Calculated properties

formula; case; theory; remark; Eth (thermochemical, 0 K) [eV]
gas-phase dissociative electron attachment e⁻ + SiHMe3 → SiHMe2⁻ + CH3; -; CCSD(T)//ωB97X-D3(BJ); not checked against measurements; 2.90
gas-phase reaction e + LiBr → Br⁺ + Li + 2e; -; CCSD(T)//ωB97X-D3(BJ); not checked against measurements; 15.87
the gas-phase ion-pair formation e⁻ + IrCp(py) → Ir(py)⁺ + Cp⁻ + e⁻; py: pyridine; B2GP-PLYP-D3(BJ)//ωB97X-D3(BJ); not checked against measurements; 10.16
the gas-phase ion-pair formation e⁻ + BrF5 → BrF4⁺ + F⁻ + e⁻; -; r2SCAN-D4//ωB97X-D3(BJ); not checked against measurements; 10.08
the gas-phase dissociative electron attachment e⁻ + GeMe3F → GeMe3⁻ + F; -; CCSD(T)//ωB97X-D3(BJ); not checked against measurements; 4.57
the gas-phase dissociative electron attachment e⁻ + InMe(NEt2) → In(NEt2) + CH3⁻; -; PBE0-D3(BJ)//ωB97X-D3(BJ); not checked against measurements; 0.84
gas-phase reaction e + CoF(NH2) → NH2⁺ + CoF + 2e; -; CCSD(T)//ωB97X-D3(BJ); "not checked against measurements; a ground state's spin is unsure"; 14.83
gas-phase ion-pair formation e⁻ + InMeF(dmp) → InF(dmp)⁺ + CH3⁻ + e⁻; dmp: 3-dimethylaminopropyl; PBE0-D3(BJ)//ωB97X-D3(BJ); not checked against measurements; 8.68
gas-phase dissociative ionization e⁻ + CuCp(NMe3) → CuCp + NMe3⁺ + 2 e⁻; -; PBE0-D3(BJ)//ωB97X-D3(BJ); not checked against measurements; 9.10
gas-phase dissociative electron attachment e⁻ + Zr(NMe2)3 → Zr(NMe2)2⁻ + NMe2; -; ωB97M-V//ωB97X-D3(BJ); not checked against measurements; 3.49
e + CoH(CO)4 → CO + CoH(CO)3+ + 2e (dissociative ionization, gas phase); -; ωB97M-V//ωB97X-D3(BJ); "not checked against measurements; far from the other functionals; the double hybrid and the other functionals disagree"; 8.53
O atom elimination from FeO2 upon gas-phase electron capture to leave the FeO⁻ anion; -; CCSD(T)//ωB97X-D3(BJ); "not checked against measurements; some of this molecule's thresholds have a large triples correction; a ground state's spin is unsure"; 2.84
the gas-phase ion-pair formation e⁻ + Mo(MeCp)(CO) → Mo(CO)⁺ + MeCp⁻ + e⁻; -; ωB97M-V//ωB97X-D3(BJ); "not checked against measurements; a ground state's spin is unsure"; 8.62
O atom elimination from TiOBr upon gas-phase electron capture to leave the TiBr⁻ anion; -; CCSD(T)//ωB97X-D3(BJ); "not checked against measurements; some of this molecule's thresholds have a large triples correction"; 5.91
dissociative electron attachment to gas-phase RhCl3 yielding Cl⁻ and RhCl2; -; r2SCAN-D4//ωB97X-D3(BJ); "not checked against measurements; a ground state's spin is unsure"; -1.26
gas-phase reaction e + Ru(CO)(PF3) → CO⁺ + Ru(PF3) + 2e; -; CCSD(T)//ωB97X-D3(BJ); "not checked against measurements; some of this molecule's thresholds have a large triples correction; a ground state's spin is unsure"; 15.98